Crystal  Symmetry  Case  Functional  Remark  Result  experimental value
9R-barium manganite  R-3m  -  MACE-MPA-0+D3(BJ) (machine-learned potential)  not the ground state  energy relative to the P63mc structure -1.20 meV/atom  -
La2ScAlO6  P4/mmm  at 8 GPa  r2SCAN meta-GGA  -  volume 11.6 Å³ per atom  -
AgBiCl4  -  sheet  GGA-PBEsol  -  lattice constant a 3.971 Å; lattice constant b 7.037 Å; mean distance to the nearest neighbour 2.689 Å; height between the outermost atoms 3.219 Å  -
InAl2As3  P3m1  -  GGA-PBEsol  -  elastic constant C13 35.96 GPa; elastic constant C33 128.1 GPa; elastic constant C44 29.99 GPa; Poisson's ratio (Hill average) 0.278; Vickers hardness (empirical estimate) 5.185 GPa; longitudinal speed of sound in a polycrystal 5.024 km/s  -
SrBaHf2O6  P4/mmm  -  CHGNet 0.3.0 (machine-learned potential)  without LO-TO splitting  highest zone-center phonon frequency 701 cm⁻¹  -
Ba2ScTaO6  Pmm2  -  GGA-PBE  doubtful  mean electron effective mass 0.58 electron masses  -
Al3P2As  P3m1  -  GFN1-xTB (tight binding)  -  shear modulus (Hill average) 34.44 GPa; Young's modulus (Hill average) 88.65 GPa; elastic constant C11 123.4 GPa; elastic constant C12 46.51 GPa; elastic constant C13 38.41 GPa; elastic constant C33 131.3 GPa  -
lead metastannate (PbSnO3)  Pm-3m  in the PbTiO3 lattice  GGA-PBEsol  -  shear modulus (Hill average) 117.5 GPa; Young's modulus (Hill average) 308.2 GPa; elastic constant C11 486.2 GPa; elastic constant C12 164.8 GPa; elastic constant C44 95.14 GPa  -
MoNbN2  P-6m2  -  SevenNet-l3i5 (machine-learned potential)  -  formation energy -0.59 eV per atom  -
Hg5S2Se2Te  C222  -  PET-OMat-S (machine-learned potential)  -  formation energy -0.15 eV per atom  -
silicon carbide (SiC)  P6_3/mmc  -  WC  -  density of states within about 0.2 eV of the Fermi level 0.118 states/eV per atom  -
FeAu2Ni4  R-3m  -  MACE-MPA-0 (machine-learned potential)  -  volume 13.5 Å³ per atom  -
3R-gallium selenide  -  -2% biaxial strain parallel to (0001)  r2SCAN+D3(BJ)  doubtful  mean electron effective mass 0.33 electron masses  unstrained GaSe (hexagonal, P63/mmc): electron mass = 0.5 m_e (in the basal plane)
CaZrIr6Si4  P6/mmm  -  GGA-PBE  -  formation energy -0.71 eV per atom  -
BaSrNb2O6  P4/mmm  -  SevenNet-0 (machine-learned potential)  -  volume 14.0 Å³ per atom  -
tantalum carbide (TaC)  R-3m  -  GGA-PBEsol  -  density of states within about 0.2 eV of the Fermi level 0.298 states/eV per atom; mean Fermi velocity 3.070 10⁵ m/s  -